Calculated properties

crystal, symmetry, system, method, remark, result
"freestanding (01-12)-oriented α-Al2O3 (corundum structure, R-3c) film 6 cation layers thick", -, "orientation given in the axes of a 4.8 × 4.8 × 13.0 Å cell, both faces clean", LDA on r2SCAN+rVV10 geometries, not checked against measurements, "E_surf (mean of both faces) 2.04 J/m^2; energy relative to the bulk α (corundum, R-3c) phase 515.5 meV per cation; absolute vacuum-level difference between the two surfaces 0.01 eV"
bare TiN(100), -, "reaction RuCp2 → C10H9Ru* + H* (by C-H scission, with the H going to the surface's N; RuCp2 = bis(cyclopentadienyl)ruthenium) at a full inhibitor layer of 3-hexyne (bound by hexyne → C6H9* + ½ H2; 2.8 per nm²), 1.78 nm² cell, gas at 10 Pa", transition-state theory on r2SCAN+rVV10, not checked against measurements; a spectator ligand has slipped on or left its metal; an unconfirmed saddle; its electronic state is in doubt; with estimated vibrations, log10 of the pre-exponential factor for the reaction from the adsorbed state in s⁻¹ at 250 °C 12.8; log10(k/s⁻¹) from the adsorbed state at 250 °C -17.5
cubic indium monoarsenide, "F-43m, no. 216", "Nb replacing In (Nb_In), under the most favourable growth conditions for the dopant, Δμ_Nb = -1.37 eV and Δμ_In = -0.45 eV relative to the elemental phases", r2SCAN+rVV10 with HSE06 band edges, not checked against measurements, defect formation energy at the valence band maximum (q = +2) 1.73 eV; defect formation energy at the valence band maximum (q = +1) 1.88 eV; defect formation energy at the valence band maximum (q = 0) 2.29 eV; defect formation energy at mid-gap 2.10 eV
SiCl4 adsorbed on β-Si3N4(0001) with 6.0 NH2 and 6.0 NH per nm², -, "coverage 0.67 per nm², intact", r2SCAN+rVV10, -, "surface deformation energy 1.01 eV; adsorbate deformation energy 2.70 eV; interaction term of the adsorption energy, with adsorbate and surface in their deformed geometries -4.14 eV; E_ads,nl (nonlocal dispersion part of the adsorption energy) -0.44 eV; change in zero-point energy upon adsorption 0.02 eV; highest harmonic vibrational frequency of the adsorbate 565 cm^-1"
appearance of F⁺ from gaseous TiHF3 under electron impact (co-products: TiHF2 + 2 e⁻), -, -, PBE0-D3(BJ)//ωB97X-D3(BJ), not checked against measurements, thermochemical threshold at 0 K 23.25 eV
"AlN (wurtzite), Mg content 25% and V content 12.5% of cation sites", -, "zero stress, one Al30Mg12V6N48 special quasirandom structure (SQS), single-domain", HSE, the same calculation in r2SCAN+rVV10 missed its lab check, "piezoelectric tensor component d33 9.5 pm/V; piezoelectric tensor component d31 -3.5 pm/V; piezoelectric tensor component d15 -2.0 pm/V; d33,f with in-plane substrate clamping, along c 6.39 pm/V"
2H-aluminium nitride, -, "La replacing Al paired with a missing Al atom (La_Al–v_Al), lowest-energy structure on the migration pathway", HSE, not checked against measurements, "minimum principal component of the elastic dipole tensor, charge state -3, Fermi level at the valence band maximum (positive for expansion) 0.0 eV; P2 (principal elastic dipole components ordered P1 ≤ P2 ≤ P3, positive = expansive), q = -3, EF = E_VBM 40.4 eV; largest principal value of the elastic dipole tensor in charge state -3 with the Fermi level at the VBM (positive for lattice expansion) 44.0 eV"
"loss of one F atom from adsorbed AlF2I to the Al/Rh-terminated RhAl(110) surface, leaving AlFI* and F*", -, -, RPBE//rev-vdW-DF2, a pose with a barely broken bond is lower, "forward barrier Ea,fwd, referenced to the adsorbed reactant 0.57 eV"
clean (110) surface of tantalum, -, "reaction aniline → NHPh* + H* (by N-H scission), 1.23 nm² supercell", optB88-vdW//r2SCAN+rVV10, r2SCAN+rVV10 missed its lab check on barriers, reaction barrier from the adsorbed state 0.77 eV; ΔE‡ relative to the separated reactants -2.08 eV
clean (0001) surface of cobalt, -, "HfCl4 adsorbed on a full inhibitor layer of aniline (bound by aniline → C6H6N* + ½ H2; 2.0 per nm²), less one molecule per cell,, 1.47 nm² supercell", transition-state theory on optB88-vdW//r2SCAN+rVV10, not checked against measurements; with estimated vibrations, "Arrhenius activation energy of molecular desorption at 250 °C 2.28 eV; lg(k_des/s⁻¹), molecular desorption, T = 150 °C -9.6; lg(k_des/s⁻¹), molecular desorption, T = 250 °C -4.4; lg(k_des/s⁻¹), molecular desorption, T = 350 °C -0.9"
aqueous cleavage of the Sn-O bond of Sn(OH)3-OSn(OH)2CH3 (a cluster model of a tin-oxo resist) by H2O2 (keeping its O-O bond), -, "3 additional explicit H₂O, etchant at 1 mol L⁻¹, path starting with binding of the new group at the metal center", r2SCAN-D4/SMD//B3LYP-D4, "this method missed its lab check; includes the metal's uptake of water; the metal may hold too few waters; forms with a further bridge, which can be much lower, were left out", "relative Gibbs energy of the pre-reactive complex (25 °C, separated reactants as zero) -51.1 kJ mol⁻¹; Gibbs free energy of the first transition state (Sn-O bond formation) relative to the separated reactants at 25 °C -14.1 kJ mol⁻¹; ΔG of the first intermediate (bond unbroken, new non-aqua ligand on the metal) vs. separated reactants at 25 °C -53.8 kJ mol⁻¹; TS2 free energy vs. free reactants (2 H transfers, 25 °C) -48.8 kJ mol⁻¹; free energy of intermediate 2, with the bond unbroken and a new non-aqua ligand on the metal centre, relative to the isolated reactants at 25 °C -50.1 kJ mol⁻¹; G_rel of the product complex (25 °C, reference: infinitely separated reactants) -12.1 kJ mol⁻¹"
vapor-phase elimination of atomic Br from SbCl2Br to give SbCl2, -, -, CCSD(T)//ωB97X-D3(BJ), not checked against measurements, bond dissociation energy (BDE) at 0 K 2.77 eV